{"formula": "the gas-phase dissociation MeSH → CH2SH + H", "case": "parent molecule: methanethiol", "xc": "PBE0-D3(BJ)//ωB97X-D3(BJ)", "remark": "not checked against measurements", "0 K bond dissociation energy [eV]": 3.87}
{"formula": "gas-phase dissociation NiPr2 → NiPr + iPr", "case": "parent molecule: diisopropylaminyl radical", "xc": "B2GP-PLYP-D3(BJ)//ωB97X-D3(BJ)", "remark": "not checked against measurements", "0 K bond dissociation energy [eV]": 3.00}
{"formula": "gas-phase dissociation AlMe(vinyl) → AlMe + C2H3", "xc": "B2GP-PLYP-D3(BJ)//ωB97X-D3(BJ)", "remark": "not checked against measurements", "0 K bond dissociation energy [eV]": 2.28}
{"formula": "cleavage of the IrBr₃–Cl bond in gas-phase IrClBr₃", "xc": "r2SCAN-D4//ωB97X-D3(BJ)", "remark": "not checked against measurements; a ground state's spin is unsure", "0 K bond dissociation energy [eV]": 2.47}